According to optB88-vdW//rev-vdW-DF2, the surface reaction C₂H₂(ads) + O(ads) → CHC(ads) + OH(ads) on Ru(101̄5) (remark: the same calculation in rev-vdW-DF2 missed its lab check) has an activation barrier from the separately adsorbed reactants of 1.58 eV.
At the r²SCAN+rVV10//rev-vdW-DF2 level, the Mo(110) surface reaction step Al(CH₃)₃F(s) + MoOF₃(s) → Al(CH₃)₂F(s) + MoO(CH₃)F₃(s), with (s) denoting an adsorbed surface species (remark: the same calculation in rev-vdW-DF2 missed its lab check; a lower minimum lies just before the saddle; only an estimate, as no saddle converged; further bonds break past the saddle) shows an activation barrier from the separately adsorbed reactants of 0.29 eV.
At the optB88-vdW//rev-vdW-DF2 level, cyclo[C(CCH)CCHCHCH]* + O* → cyclo[C(CCH)CCCHCH]* + OH* on Ir(211) (remark: the same calculation in rev-vdW-DF2 missed its lab check; the barrier may be too low, as DFT didn't follow the whole path) shows an activation barrier from the separately adsorbed reactants of 1.99 eV.
At the optB88-vdW//rev-vdW-DF2 level, the Rh(211) surface reaction step RhCl(PF₃)₂(s) + Al(CH₃)₂(s) → Al(CH₃)₂Cl(s) + Rh(PF₃)₂(s), with (s) denoting an adsorbed surface species (remark: the same calculation in rev-vdW-DF2 missed its lab check; a bond is so stretched that an adsorbate may be little more than its pieces; the barrier may be far too high, as the path may not begin at the reactant's lowest pose; only an estimate, as no saddle converged) shows an activation barrier from the separately adsorbed reactants of 0.71 eV.